Simulation summary

molybdenum monocarbide (space group No. 187), W diffusing by the vacancy mechanism, substituting for Mo, as a complex with a vacant Mo site / RPBE on r2SCAN geometries (remark: not checked against measurements) / binding energy of the solute–vacancy pair (positive values mean binding): 0.00 eV
the aqueous cleavage of the Si-O bond of Si(OH)3-OSi(OH)3 (a cluster model of SiO2) by HF, 6 further explicit waters, etchant at 1 mol/L, associative path / PBE0-D3(BJ)/SMD//B3LYP-D4 (remark: this method missed its lab check) / complexation free energy at 25 °C (reactant complex minus separated reactants): 0.3 kJ mol⁻¹ / Gibbs free energy of the first transition state (Si-F bond formation) relative to the separated reactants at 25 °C: 42.7 kJ mol⁻¹ / relative free energy ΔG of the adduct IM1 at 25 °C (separated reactants taken as zero): 25.2 kJ mol⁻¹ / Gibbs free energy of the second transition state (H transfer) relative to the separated reactants at 25 °C: 31.4 kJ mol⁻¹ / second-intermediate free energy referenced to the free reactants (adduct, 25 °C): 32.9 kJ mol⁻¹ / free energy of the third transition state (Si-O bond breaking) with respect to the isolated reactants at 25 °C: 37.1 kJ mol⁻¹
hafnon (hafnium silicate), Y replacing Hf adjacent to antisite Si on the Hf sublattice (Y_Hf–Si_Hf), charge 0, spin 1/2, about Cs symmetry, nucleus: Si with 5 O at 1.72 to 1.83 Å and 1 Si at 2.51 Å, part of the defect, 2.72 Å from the atom with the most spin / PBEsol on HSE06 geometries (remark: a lower, rearranged state exists) / site spin magnetisation (Voronoi-cell integration): -0.002 electrons
silicon carbide (space group No. 186), boron interstitial at the 90-degree C-core basal-plane Shockley partial, 4H polytype, Burgers vector 1/3⟨1-100⟩, line along ⟨11-20⟩, glide plane (0001), core structure: glide set, with the double-period reconstruction, one defect per 12.3 Å of line / r²SCAN (remark: this method missed its lab check in Si; the core shifts or is rebuilt, so it depends on the defects' spacing) / Eb to the dislocation (Eb > 0 attractive), EF − E_VBM = 0.48 eV: 4.03 eV / Eb to the dislocation (Eb > 0 attractive), EF − E_VBM = 2.4 eV: 7.16 eV
amorphous ZrSiO4, one Kr atom, at one cell's lowest site, centred 2.76 Å from the nearest atom of the undisturbed glass, closest contact Kr to O 3.09 Å / PBE0-D3(BJ) on r2SCAN+rVV10 geometries (remark: not checked against measurements; a learned potential made the glass; bonds of the glass change) / E_sol (vs. free gas, < 0 if bound): 0.09 eV
a-InGaZnO (In:Ga:Zn = 2:3:1), In atom (bonded to 5 O at 2.05 to 2.24 Å), quenched structure 4, no defects / LAK on r2SCAN geometries (remark: such values missed their lab check, which had only other elements; a learned potential made the glass) / nuclear quadrupole interaction constant C_Q(¹¹⁵In): 132 MHz
reaction of H₂O₂ with SiH(OH)₂(NHSiH₃) in water to give SiH₃(NH₂) and SiH(OH)₂(OOH), 1 M undissociated species in pure water, implicit solvent only / r2SCAN-D4/SMD//B3LYP-D4 (remark: checked against only a few measurements) / ΔG_rxn at 25 °C: -17.9 kJ mol⁻¹
zinc-blende aluminum arsenide (space group No. 216), Si replacing Al adjacent to C replacing As (Si_Al–C_As), charge 0, C3v symmetry, local vibrational mode: the highest of 5 found about its light atoms, mainly a stretch of Si-C / r²SCAN (remark: further local modes may be missing) / ²⁸Si→³⁰Si isotope shift of the harmonic frequency for the defect's Si atom: -3.2 cm^-1 / ¹²C→¹³C isotope shift of the harmonic frequency for the defect's C atom: -20.7 cm^-1
Ge(001)-(2×1):H surface, apart from the reacting sites, reaction Si2H6(g) → SiH3* + SiH3* (dissociative adsorption; SiH3 goes to the Ge atom and SiH3 to the Sn atom) at neighbouring atoms of two dimers in one row (bare Ge and bare Sn), surface supercell of 2.56 nm² / r2SCAN+rVV10 / ΔZPE‡ (transition state minus adsorbed state): 0.01 eV / ZPE correction to the apparent activation barrier, measured from the separated reactants: 0.03 eV / ZPE shift of the initial-state adsorption energy (before reaction): 0.02 eV / ZPE correction to the reaction energy, separated reactants → product: 0.04 eV
diffusion of B toward the bulk at the stepped Ru(10-15) surface, starting at the energetically preferred surface site and ending at the preferred site in the first 2.15 Å below the surface, 1.0 B atoms/nm² / RPBE + harmonic transition-state theory on rescaled rev-vdW-DF2 geometries and vibrations (remark: not checked against measurements; the highest saddle may be that of a move along the surface; the saddle leads to a state with a displaced host atom) / decimal logarithm of the rate constant k in reciprocal seconds at 200 °C: -4.4 / decimal logarithm of the rate constant k in reciprocal seconds at 300 °C: -1.3 / decimal logarithm of the rate constant k in reciprocal seconds at 400 °C: 0.8
unmodified platinum (111), ordered monolayer of the phosphonic acid C11H25O4P (R-PO(OH)2 → RPO3H* + ½ H2, R = 11-hydroxyundecyl), molecular coverage 5 nm⁻², 1 per periodic cell / rev-vdW-DF2 (remark: this kind of calculation missed its lab check; includes a rearrangement of the surface) / SAM thickness (uncoated surface's top atom to molecules' top atom, H atoms excluded): 15.8 Å
gaseous Ir(O2CH)2, name: bis(formato)iridium / G0W0@ωB97X-D3(BJ)//ωB97X-D3(BJ) (remark: not checked against measurements) / ionisation energy of occupied level 1, counted from the highest, degenerate levels grouped: 8.6 eV / ionisation energy of occupied level 2, counted from the highest, degenerate levels grouped: 8.7 eV / ionisation energy of occupied level 3, counted from the highest, degenerate levels grouped: 9.2 eV / ionisation energy of occupied level 4, counted from the highest, degenerate levels grouped: 9.3 eV / ionisation energy of occupied level 5, counted from the highest, degenerate levels grouped: 9.6 eV / ionisation energy of occupied level 6, counted from the highest, degenerate levels grouped: 9.8 eV
hydroxylated β-Ga2O3(010), with 5.8 terminal OH and 5.8 bridging OH per nm², reaction O-H* + GaI3 → O-GaI2* + HI (first ligand exchange), 1.37 nm² cell / HSE06-D3(BJ)//r2SCAN+rVV10 (remark: not checked against measurements) / adsorption energy of the reactant before it reacts (negative values mean binding): -1.97 eV / E_rxn (separated products vs. separated reactants): -1.15 eV / reaction energy to the adsorbed product state, referenced to the separated reactants, before desorption: -1.24 eV / energy cost of desorbing the gaseous product from the surface: 0.10 eV
a-InGaZnO (In:Ga:Zn = 3:2:1), Ga atom (bonded to 5 O at 1.87 to 2.17 Å), quenched structure 6, no defects / LAK on r2SCAN geometries (remark: such values missed their lab check; a learned potential made the glass; the sign means little, as η is near 1) / C_Q (e²qQ/h) of ⁷¹Ga: 13.5 MHz
gaseous Al(NMe2), name: (dimethylamido)aluminium / G0W0@ωB97X-D3(BJ)//ωB97X-D3(BJ) (remark: not checked against measurements) / ionisation energy of occupied level 2, counted from the highest, degenerate levels grouped: 8.6 eV / ionisation energy of occupied level 3, counted from the highest, degenerate levels grouped: 12.5 eV / ionisation energy of occupied level 4, counted from the highest, degenerate levels grouped: 13.2 eV / ionisation energy of occupied level 5, counted from the highest, degenerate levels grouped: 14.0 eV / ionisation energy of occupied level 6, counted from the highest, degenerate levels grouped: 15.2 eV / ionisation energy of occupied level 7, counted from the highest, degenerate levels grouped: 15.5 eV
yttrium in place of an zirconium atom in amorphous Ru₅₀Zr₅₀, average over sites / PBEsol on r2SCAN geometries (remark: not checked against measurements; a learned potential made the glass; only 1 site gave a value; sites were chosen for an easy hop of the host's atom) / energy gained on bringing a Zr vacancy from far away to a neighbouring site: 0.29 eV
a-InGaZnO (In:Ga:Zn = 2:1:2), H atom (of a hydroxyl; nearest O at 0.978 and 2.03 Å; its O has Zn at 1.98 Å (which has 4 O), In at 2.31 Å (5 O), In at 2.49 Å (5 O)) at interstitial H (charge -1; as a hydroxyl; nearest metals Zn at 2.4 Å, In at 2.5 Å, Zn at 2.7 Å, In at 2.9 Å and In at 3.0 Å) / r²SCAN (remark: such values missed their lab check, which had only other elements; a learned potential made the glass; it may ionize in a larger cell; metals trap two of the electrons, and in HSE06 such forms are almost never as stable as charge +1) / C_Q (e²qQ/h) of ²H: 0.264 MHz / asymmetry parameter of the nuclear quadrupole interaction: 0.01
a-InGaZnO (In:Ga:Zn = 2:1:1), In atom (with a share of the trapped electrons; neighbours O at 2.11, 2.12, 2.13 and 2.18 Å; nearest metal Zn at 2.83 Å; 2.09 Å from the defect) at an O vacancy (charge 0; the missing O was bonded to 3 In and 1 Zn; nearest metals Zn at 1.5 Å, In at 2.1 Å, In at 2.1 Å, In at 2.6 Å and In at 3.5 Å) / r²SCAN (remark: such values missed their lab check, which had only other elements; a learned potential made the glass; it may ionize in a larger cell) / nuclear quadrupole interaction constant C_Q(¹¹⁵In): 141 MHz / asymmetry parameter of the nuclear quadrupole interaction: 0.60
amorphous InZnO_x (In/Zn = 1/3), O atom (bonded to 1 In and 3 Zn at 2.01 to 2.13 Å), quenched structure 5, no defects / r2SCAN with semicore states (remark: such values missed their lab check; a learned potential made the glass; the sign means little, as η is near 1) / electric quadrupole coupling constant C_Q of the O-17 nucleus: 1.29 MHz
bare monoclinic HfO2(-111), C atom (in CF; bonded to F, and to O and Hf of the surface) of reacted CF2 (split into CF (on Hf and O) and F (on Hf)), coverage 0.76 per nm² / r2SCAN ΔSCF on r2SCAN+rVV10 geometries (remark: not checked against measurements; other products may be lower) / initial-state part of BE(C 1s) − BE(1s of C bonded to 2 F in CF₂ gas): -1.41 eV
gaseous CHClI, name: chloroiodomethyl radical / binary-encounter-Bethe (BEB) theory on G0W0 levels//ωB97X-D3(BJ) (remark: not checked against measurements) / k_ion (Maxwellian electrons, kBT = 2 eV): 4.9e-16 m³/s / k_ion (Maxwellian electrons, kBT = 3 eV): 3.5e-15 m³/s / k_ion (Maxwellian electrons, kBT = 5 eV): 2e-14 m³/s / k_ion (Maxwellian electrons, kBT = 10 eV): 9.2e-14 m³/s
an extra C atom in amorphous Ta50C25N25, in one cell, at the most stable site, with nearby atoms C 1.46, Ta 2.14, Ta 2.28, Ta 2.39, Ta 2.46, Ta 2.47, Ta 2.68 Å away / r²SCAN (remark: a learned potential made the glass) / net Bader charge of the carbon atom: -1.29 e / est. partial vol. of C: 3.7 Å^3 / displacement of the most displaced host atom (C): 0.19 Å
amorphous GaZnO_x (Ga/Zn = 5/1), O atom (bonded to 2 Ga and 2 Zn; 2.89 Å from the defect) at interstitial H (charge -1; as H on metal; nearest metals Ga at 1.5 Å, Zn at 2.2 Å, Ga at 2.7 Å, Ga at 3.0 Å and Ga at 3.3 Å) / r²SCAN (remark: such values missed their lab check; a learned potential made the glass; usually not the lowest form at this charge; includes a lasting rearrangement of the glass) / electric quadrupole coupling constant C_Q of the O-17 nucleus: 4.85 MHz / asymmetry parameter of the nuclear quadrupole interaction: 0.75
the reaction Al(CH3)3* → Al(CH3)2* + CH3* on Al-terminated RuAl(100) precovered with 14.9 F per nm², 1.07 nm² cell / RPBE//rev-vdW-DF2 (remark: this method puts whole depositions too far uphill; the surface itself rearranges) / reaction energy relative to isolated adsorbed species, without coadsorbate interactions: -0.21 eV